PBEsol run on tetragonal N2 Sc1 Y1 (space group P4/mmm), neutral Sc antisite on the Y site, 32-atom supercell finished: theoretical gap between filled and empty levels = 0.016 eV
PET-OMat-S (machine-learned potential) run on Se1 Te1 Ti1, Sb substituting for Te in a sheet, 1/12 substitution finished: substitution energy = 0.95 eV
HSE06@PBE run on spinel MgIn2O4 (space group Fd-3m) finished: theoretical band gap = 3.46 eV
PBEsol run on PbSnO2, sheet finished: ionization potential = 4.63 eV
r2SCAN run on monoclinic Mo4 S5 Se1 Te2 (space group Pm) finished: theoretical band gap = 0.42 eV
PBEsol run on MgCd2Zn3O6 (space group P3m1), neutral Cd vacancy (site 2 of 2), 36-atom cell (remark: doubtful: the moment doesn't fit the electron count, so bands are partly filled on this k-mesh) finished: net spin moment of the cell = 1.745 μB, largest spin moment on one atom = 0.347 μB
PBE run on orthorhombic ordered Sn0.5Ge0.5N (space group Ima2), (010) surface plane, slab thickness = 11.7 Å finished: electron affinity = 3.78 eV
PBEsol run on trigonal Ge2 Mg3 O8 Zn1 (space group P-3m1) (remark: doubtful) finished: hole mass (harmonic mean over directions) = 1.472 m_e
LDA run on rhombohedral Pt1 Te1 (space group R-3m), two-dimensional (2D) nanosheet, layer number N = 1 finished: work function = 4.83 eV
r2SCAN run on tetragonal Al1 In2 Sb3 (space group I-4m2), S substituting for Sb (next to 4 In), 1/15 substitution finished: theoretical widest gap near the Fermi level = 0.459 eV, theoretical gap between filled and empty levels = 0.000 eV
TPSS run on Al2O3 (space group R-3), Ge substituting for Al (site 2 of 3), 6.25% Ge finished: net spin moment of the cell = 1 μB, largest spin moment on one atom = 0.370 μB
PBEsol+SOC run on B1 barium monoselenide, (001) surface plane, slab thickness = 6.6 Å finished: electron affinity = 2.22 eV [measured: BaSe (cubic, Fm-3m): electron affinity = 0.95 eV (298 K)]